Calculated properties

We ran MACE-MPA-0 (machine-learned potential) on In3GaB2As6 [P3m1] and found that its elastic modulus C44 is 21.36 GPa, its Poisson's ratio (Hill) is 0.332, its empirically estimated Vickers hardness is 3.725 GPa, its longitudinal sound velocity vl (polycrystalline) is 4.317 km s⁻¹, its transverse sound velocity vt of the polycrystalline aggregate is 2.165 km s⁻¹ and its θD from the mean sound velocity is 253.2 K.

When CdMgZn2Te4 [I-4] is calculated with PET-OMat-S (machine-learned potential), the elastic modulus C44 is 23.23 GPa, the Poisson's ratio (Hill) is 0.304, the longitudinal sound velocity vl (polycrystalline) is 3.483 km s⁻¹, the transverse sound velocity vt of the polycrystalline aggregate is 1.850 km s⁻¹ and the θD from the mean sound velocity is 193.1 K.

We ran PET-OMat-S (machine-learned potential) on Al6 Rh1 Ru5 [P4/mmm] and found that its elastic modulus C44 is 118.7 GPa, its Poisson's ratio (Hill) is 0.281, its longitudinal sound velocity vl (polycrystalline) is 6.439 km s⁻¹, its transverse sound velocity vt of the polycrystalline aggregate is 3.551 km s⁻¹ and its θD from the mean sound velocity is 494.2 K.

We ran SevenNet-0 (machine-learned potential) on Hf1 O1 Sc1 [P4/nmm] and found that its elastic modulus C44 is 46.96 GPa, its Poisson's ratio (Hill) is 0.403, its longitudinal sound velocity vl (polycrystalline) is 4.850 km s⁻¹, its transverse sound velocity vt of the polycrystalline aggregate is 1.953 km s⁻¹ and its θD from the mean sound velocity is 265.2 K.

We ran PET-MAD-S 1.6 (machine-learned potential) on Ba2SrAu [P4/mmm] and found that its elastic modulus C44 is 9.82 GPa, its Poisson's ratio (Hill) is 0.255, its longitudinal sound velocity vl (polycrystalline) is 2.444 km s⁻¹, its transverse sound velocity vt of the polycrystalline aggregate is 1.402 km s⁻¹ and its θD from the mean sound velocity is 130.7 K.

We ran PET-OMat-S (machine-learned potential) on Na2AgTlBr6 [R3] and found that its elastic modulus C44 is 6.01 GPa, its highest zone-center phonon frequency of the computed cell is 140.2 1/cm, its Poisson's ratio (Hill) is 0.371, its longitudinal sound velocity vl (polycrystalline) is 2.577 km s⁻¹, its transverse sound velocity vt of the polycrystalline aggregate is 1.167 km s⁻¹ and its θD from the mean sound velocity is 124.8 K.

We ran HISS on Al1 La1 Mg1 Y1 [F-43m] and found that its elastic modulus C44 is 59.41 GPa, its Poisson's ratio (Hill) is 0.201, its longitudinal sound velocity vl (polycrystalline) is 4.907 km s⁻¹, its transverse sound velocity vt of the polycrystalline aggregate is 3.003 km s⁻¹ and its θD from the mean sound velocity is 328.8 K.

We ran PET-OMat-S (machine-learned potential) on Y4ZnAl3 [P4/mmm] and found that its elastic modulus C44 is 64.30 GPa, its Poisson's ratio (Hill) is 0.271, its longitudinal sound velocity vl (polycrystalline) is 4.899 km s⁻¹, its transverse sound velocity vt of the polycrystalline aggregate is 2.746 km s⁻¹ and its θD from the mean sound velocity is 318.7 K.

We ran PBEsol on TiCo4Au [F-43m] (remark: doubtful) and found that its elastic modulus C44 is 91.50 GPa, its maximum site-projected spin moment is 1.334 μB, its Poisson's ratio (Hill) is 0.315, its longitudinal sound velocity vl (polycrystalline) is 5.369 km s⁻¹, its transverse sound velocity vt of the polycrystalline aggregate is 2.790 km s⁻¹ and its θD from the mean sound velocity is 404.1 K.

We ran PET-OMAD-S (machine-learned potential) on In3 Li1 Sc3 Si2 [P-62m] and found that its elastic modulus C44 is 55.63 GPa, its Poisson's ratio (Hill) is 0.271, its longitudinal sound velocity vl (polycrystalline) is 4.998 km s⁻¹, its transverse sound velocity vt of the polycrystalline aggregate is 2.800 km s⁻¹ and its θD from the mean sound velocity is 349.0 K.

When VIrCo [P63/mmc] is calculated with MACE-MPA-0 (machine-learned potential), the elastic modulus C44 is 108.4 GPa, the Poisson's ratio (Hill) is 0.282, the longitudinal sound velocity vl (polycrystalline) is 5.759 km s⁻¹, the transverse sound velocity vt of the polycrystalline aggregate is 3.171 km s⁻¹ and the θD from the mean sound velocity is 453.0 K.

We ran PET-MAD-S 1.6 (machine-learned potential) on Ru3 V2 Zr1 [P4/mmm] and found that its elastic modulus C44 is 41.30 GPa, its Poisson's ratio (Hill) is 0.329, its longitudinal sound velocity vl (polycrystalline) is 5.242 km s⁻¹, its transverse sound velocity vt of the polycrystalline aggregate is 2.646 km s⁻¹ and its θD from the mean sound velocity is 358.6 K.